## wurtzite aluminum nitride, vacancy–O defect pair (VAl–ON), charge +1, spin 3/2, about Cs symmetry, nucleus: N with 3 Al at 1.88 to 1.90 Å, with the most spin, mean of 3 alike
PBEsol on HSE06 geometries results
remark: a state with opposed spins is lower; the ground state is unsure
isotropic hyperfine parameter A_iso of ¹⁴N: 6.44 MHz
dipolar hyperfine coupling T of ¹⁴N (A∥ = A_iso + 2T): 11.0 MHz
¹⁴N NQCC: 4.96 MHz
Voronoi atomic spin population ρ: 0.752 electrons